At the HSE06+SOC level, the interface of ZnO with CdxZn1−xO (x = 0.0625), strained to GaN (10−10) shows an electron barrier from the first layer into the second of -0.146 eV, a calculated first layer's gap of 2.47 eV and a calculated second layer's gap of 2.29 eV.
According to HSE06+SOC, the interface of In0.25Al0.625Ga0.125As0.625P0.375 with InxGa1−xAs (x = 0.3125), strained to In0.5625Al0.4375P (001) has an electron barrier from the first layer into the second of -0.543 eV, a hole barrier from the first layer into the second of -0.564 eV, a calculated first layer's gap of 1.96 eV and a calculated second layer's gap of 0.849 eV.